{"formula": "bixbyite indium oxide", "sg": "#206", "case": "Tc_{In} center, lowest-energy structure taken separately for each charge", "xc": "HSE06 hybrid DFT", "remark": "the supercell may bias an open shell's anisotropy; not checked against measurements", "minimum dE_f/dε over defect orientations for biaxial tensile strain in the (001) plane, q = +3, EF at the VBM [meV/%]": -36, "maximum dE_f/dε over defect orientations for biaxial tensile strain in the (001) plane, q = +3, EF at the VBM [meV/%]": 0, "strain derivative of the defect formation energy for uniaxial stress along [110] (tensile strain positive), charge state +3, EF at the VBM, minimum over defect orientations [meV/%]": -21, "maximum strain derivative of the defect formation energy over orientations, uniaxial tension along [110], charge state +3, Fermi level at the VBM [meV/%]": 0}
{"formula": "a (100) superlattice of anatase TiO2 and ZrO2", "case": "1 and 1 cation planes in turn, stress-free, space group P21/m, the ideal anatase cell's axes", "xc": "DFT (PBEsol)", "remark": "the same calculation in PBEsol on the r2SCAN+rVV10 structure missed its lab check", "high-frequency dielectric constant along a": 5.25, "clamped-ion permittivity along the b axis": 5.45, "optical-frequency dielectric constant for E ∥ c": 5.07}
{"formula": "gas-phase reaction CH3CH(CH3)OH → CH3C(CH3)OH + H", "xc": "a collision-limit estimate on r²SCAN-D4//PBE0-D3(BJ) with Lindemann falloff", "remark": "not checked against measurements", "log10 of an upper bound on the rate constant in s⁻¹ at 300 °C, in 100 Pa of N2": -16.1}
{"formula": "monoclinic gallium oxide", "case": "F_{O}–Mg_{Ga}, lowest-energy structure taken separately for each charge", "xc": "HSEsol", "remark": "not checked against measurements", "ΔV_rel (q = +1, EF = EV) [Å^3]": 4.5, "Ω_rel for q = +1 with EF at the conduction-band minimum [Å^3]": 11.6}
{"formula": "the gas-phase dissociative ionization e⁻ + IrBr(CO) → IrBr + CO⁺ + 2 e⁻", "xc": "B2GP-PLYP-D3(BJ)//ωB97X-D3(BJ)", "remark": "not checked against measurements", "0 K thermochemical threshold energy [eV]": 16.69}
{"formula": "monoclinic HfO2", "sg": "P21/c", "case": "Y on Hf's site, charge 0, spin 1/2, about C1 symmetry, nucleus: O with 3 Hf at 2.04 to 2.16 Å, 2.74 Å from the atom with the most spin", "xc": "r²SCAN on HSE06 geometries", "remark": "a lower, rearranged state exists", "CQ(¹⁷O) [MHz]": -1.52, "site spin magnetisation (Voronoi-cell integration) [electrons]": 0.085}
{"formula": "a regular O atom near the interface of amorphous HfO2 on amorphous In3GaZn2O8", "case": "4.0 Å into the amorphous In3GaZn2O8 from interface 1, total charge +1, reaction: O-H → H on another O, sought towards the channel's middle", "xc": "HSE06 hybrid DFT", "remark": "one path at one site in one model; not checked against measurements", "forward activation energy [eV]": 0.21}
{"formula": "a-In–Ga–Zn–O with cation ratio In:Ga:Zn = 4:1:1", "case": "In atom (with a share of the trapped electrons; neighbours O at 2.12, 2.16, 2.21 and 2.24 Å; nearest metal Ga at 2.77 Å; 2.04 Å from the defect) at an O vacancy (charge 0; the missing O was bonded to 2 In, 1 Ga and 1 Zn; nearest metals Ga at 1.3 Å, In at 2.0 Å, In at 2.4 Å, Zn at 2.5 Å and In at 3.5 Å)", "xc": "HSE06 on r²SCAN geometries", "remark": "such values missed their lab check, which had only other elements; a learned potential made the glass", "¹¹⁵In NQCC (C_Q) [MHz]": 349, "electric field gradient asymmetry parameter": 0.54}